r2SCAN+rVV10 predicts that cubic GaP (110) on an orthorhombic AlGaN2 (100) [wurtzite (11-20)] substrate has an ideal work of separation (W_sep) of 1.40 J/m², a shortest distance across the interface of 1.79 angstrom and an interface dipole (ID) of 0.327 eV.